Compound & Space group & Case & Method & Remark & Binding energy of the solute–vacancy pair (positive values mean binding) [eV] \\
\hline
AlOs & Pm-3m & vacancy-mediated migration of silicon, starting from Si on Os's site and a vacancy of Os, whose lowest pair has Si moved to Al's site & RPBE on r2SCAN geometries & not checked against measurements; the host rearranges differently round the pair and the lone vacancy & 0.95 \\
IrSi & Pnma & vacancy-mediated migration of platinum, on Ir's site, paired with a vacancy of Ir, axes b < a < c & DFT-r2SCAN & not checked against measurements & 0.03 \\
RhSi & Pnma & vacancy-mediated migration of zinc, on Si's site, paired with a vacancy of Si, axes b < a < c & PBEsol on r2SCAN geometries & not checked against measurements & 0.08 \\
Ru2Al3 & I4/mmm & Sc migration by the vacancy mechanism, on Al's site, paired with a vacancy of Al & PBEsol on r2SCAN geometries & not checked against measurements & 0.10 \\
TaC & Fm-3m & Pd migration by the vacancy mechanism, on C's site, paired with a vacancy of C & optB86b-vdW on r2SCAN geometries & not checked against measurements & 0.12 \\
NbSi2 & P6222 & vacancy-mediated migration of palladium, on Si's site, paired with a vacancy of Si & DFT-r2SCAN & not checked against measurements & 0.44 \\
W2C & P-31m & Na migration by the vacancy mechanism, on W's site, paired with a vacancy of W & DFT-r2SCAN & not checked against measurements & 0.42 \\
MoSi2 & I4/mmm & vacancy-mediated migration of lanthanum, on Si's site, paired with a vacancy of Si & optB86b-vdW on r2SCAN geometries & not checked against measurements; may not be converged with the cell's size & 2.24 \\
WC & P-6m2 & Rh migration by the vacancy mechanism, on C's site, paired with a vacancy of C & PBEsol on r2SCAN geometries & not checked against measurements; the host rearranges differently round the pair and the lone vacancy & 1.16 \\
Nb2N & P-31m & vacancy-mediated migration of antimony, on Nb's site, paired with a vacancy of Nb & PBEsol on r2SCAN geometries & not checked against measurements; the host rearranges differently round the pair and the lone vacancy & 1.37 \\
AlTa2C & P63/mmc & vacancy-mediated migration of palladium, on Al's site, paired with a vacancy of Al & DFT-r2SCAN & not checked against measurements & -0.20 \\
WSi2 & I4/mmm & vacancy-mediated migration of hafnium, on W's site, paired with a vacancy of W & optB86b-vdW on r2SCAN geometries & not checked against measurements; may not be converged with the cell's size & 0.07 \\
NiSi2 & Fm-3m & vacancy-mediated migration of tungsten, on Ni's site, paired with a vacancy of Ni & PBEsol on r2SCAN geometries & not checked against measurements & 0.17 \\
NbAl3 & I4/mmm & In migration by the vacancy mechanism, on Al's site, paired with a vacancy of Al & PBEsol on r2SCAN geometries & not checked against measurements & 0.15 \\
MoP & P-6m2 & vacancy-mediated migration of nickel, on P's site, paired with a vacancy of P & DFT-r2SCAN & not checked against measurements & -0.01 \\
Pd2Si & P-62m & W migration by the vacancy mechanism, on Pd's site, paired with a vacancy of Pd & RPBE on r2SCAN geometries & not checked against measurements & 0.14 \\